[Ziman's formula (on r2SCAN's electron-phonon coupling, with PBEsol's spin-orbit correction)] Au₂AgK₂ [#71], spin-orbit: if heavy: temperature coefficient of the phonon-limited resistivity at 300 K (r2SCAN, with any spin-orbit correction) = 0.340 % per K
[PBEsol] Mo₄N₃H [#194], (101̄0)-oriented surface: surface energy σ = 2.5 J m⁻²
[r2SCAN] Be₇MgO₈ [#156]: cell volume per atom = 7 Å³ per atom
[PBEsol] AlTiHfN [#186]: cell volume per atom = 14 Å³ per atom
[r2SCAN+rVV10] Ni3PdIn4 [P-6m2]: net spin moment = 0.0 μB per atom
[linear response in r2SCAN] ReMo₄Si₃ [#140]: electron-phonon coupling constant λ = 0.77
[r2SCAN] Sn₄Zn₃O₇ [#36], (100)-oriented surface: surface energy σ = 0.1 J m⁻²
[r2SCAN] Cd₂SeS [#122]: cell volume per atom = 27 Å³ per atom